Q: What does HSE06 give for ordered In<sub>0.4</sub>Al<sub>0.6</sub>N (No. 160) (+2% biaxial strain in the (0001) plane, other dimensions held)?
A: The calculated minimum direct band gap is 2.074 eV.

Q: What does HSE06 give for AuGaO<sub>2</sub> (No. 166)?
A: The calculated E<sub>gap</sub> is 1.05 eV.